Calculations on Hf0.5Zr0.5O2:Ge (Pca2₁, Ge on 6.25% of cation sites) (in-plane cell vectors of the polar phase's (001) plane scaled by -2% biaxial strain, own orientation of lowest energy, one special quasi-random Hf15Zr15Ge2O64 cell) with r2SCAN+rVV10 yield an effective number of nearest neighbors of Ge of 5.7, a mean bond length of germanium atoms of 1.925 Å, an effective number of nearest neighbors of Hf of 6.5, a mean bond length of hafnium atoms of 2.120 Å, an effective number of nearest neighbors of Zr of 6.5 and a mean bond length of zirconium atoms of 2.140 Å.